First-principles data

With r2SCAN+rVV10, we obtain for a free-standing (011) slab of polar orthorhombic (Pca21) Hf0.5Zr0.5O2 with 8 cation layers (P ∥ c, alternating Hf/Zr planes, ε_biaxial = +1.5%, clean) (remark: not checked against measurements; includes the effect of the field from its faces' net charge; it may have no barrier to the lower form; only metastable) a half the slab's total excess 2D stress along the 5.33 Å lattice vector (tensile positive) of -2.39 N/m, an excess in-plane normal force per unit width per face perpendicular to the 5.33 Å cell edge (positive in tension) of 3.33 N/m and an absolute excess shear stress per surface along the 5.33 Å lattice vector of 1.65 N/m.